{"formula": "MgLaZn (10-10) surface", "sg": "P-62m", "case": "t_film = 12.7 Å", "xc": "MACE-MPA-0 (machine-learned potential)", "surface energy per unit area [J/m²]": 0.90}
{"formula": "KCr5Se8", "sg": "C2/m", "case": "neutral Se vacancy (site 3 of 4), 28-atom supercell", "xc": "TASK", "total spin moment per cell [Bohr magnetons]": 32, "max. atomic spin moment ms [Bohr magnetons]": 3.751}
{"formula": "TiPd2Zn3", "sg": "P4mm", "case": "Li substituting for Zn (next to 5 Pd, 1 Ti and 8 Zn), 1 in 12", "xc": "HISS", "remark": "doubtful", "total spin moment per cell [Bohr magnetons]": 4.235}
{"formula": "Mn6Co2Al7Ge", "sg": "P4mm", "case": "far pair", "xc": "PBEsol", "density of electronic states g(E) within roughly 0.4 eV on either side of the Fermi level [states/eV per atom]": 0.540, "spin polarisation in the vicinity of the Fermi level [%]": -32.46, "total spin moment per cell [Bohr magnetons]": 26.27, "max. atomic spin moment ms [Bohr magnetons]": 2.271, "pair interaction energy (negative = attractive) [eV]": 0.142}
{"formula": "IrAlO4", "sg": "Cmmm", "xc": "r²SCAN", "density of electronic states g(E) within roughly 0.4 eV on either side of the Fermi level [states/eV per atom]": 0.431, "G_Hill [GPa]": 126.6, "polycrystalline Young's modulus (Hill) [GPa]": 325.1, "Hill-averaged Poisson ratio": 0.284, "longitudinal sound speed in the polycrystalline material [km s⁻¹]": 7.254, "transverse sound velocity vt of the polycrystalline aggregate [km s⁻¹]": 3.984}
{"formula": "ilmenite-type zinc metagermanate", "case": "Cr replacing Zn, 1 in every 8 substituted", "xc": "r²SCAN", "substitutional energy [eV]": 0.34}
{"formula": "Sc2NiIn2Sn4 (110) surface", "sg": "Cmmm", "case": "t_film = 12.4 Å", "xc": "SG4", "density of electronic states g(E) within roughly 0.2 eV on either side of the Fermi level [states/eV per atom]": 0.507}
{"formula": "BaIrP", "sg": "P2_13", "case": "C replacing P, 1 in every 16 substituted", "xc": "r²SCAN", "density of electronic states g(E) within roughly 0.4 eV on either side of the Fermi level [states/eV per atom]": 0.339}
{"formula": "SrMg4 (110) surface", "sg": "I4/m", "case": "t_film = 15.2 Å", "xc": "r2SCAN+SOC", "density of electronic states g(E) within roughly 0.2 eV on either side of the Fermi level [states/eV per atom]": 0.559}
{"formula": "HgZn3S4", "sg": "P-43m", "case": "Cl replacing S, 1 in every 16 substituted", "xc": "r²SCAN", "a-axis lattice constant [Å]": 5.562, "average bond length at the dopant site (4 nearest neighbors) [Å]": 2.651, "per-atom volume change ΔV/V0 [%]": 2.278}
{"formula": "φ-AgIn2", "sg": "I4/mcm", "case": "Au substituting for Ag, 1 in 8", "xc": "HSEsol", "density of electronic states g(E) within roughly 0.4 eV on either side of the Fermi level [states/eV per atom]": 0.322}
{"formula": "KScSeTe (11-20) surface", "sg": "R3m", "case": "t_film = 6.1 Å", "xc": "HSE06", "nearest-neighbor distance averaged over all atoms [Å]": 2.823, "vertical distance between the film's topmost and bottommost nuclei [Å]": 5.065, "minimum interatomic distance [Å]": 2.536}
{"formula": "Co5InAl4", "sg": "P4/mmm", "xc": "PET-OMat-S (machine-learned potential)", "formation energy per atom [eV/atom]": -0.44}
{"formula": "BaPd2Bi3", "sg": "R-3m", "case": "neutral Bi interstitial, 24-atom cell", "xc": "LDA", "density of electronic states g(E) within roughly 0.4 eV on either side of the Fermi level [states/eV per atom]": 0.347}
{"formula": "Ti3CrCN3", "sg": "R3m", "xc": "PBEsol", "bulk elastic modulus [GPa]": 286}
{"formula": "In2PAs", "sg": "Cm", "case": "(010) surface, 8.5 Å film", "xc": "HSE06", "conduction band minimum below the vacuum level [eV]": 3.78}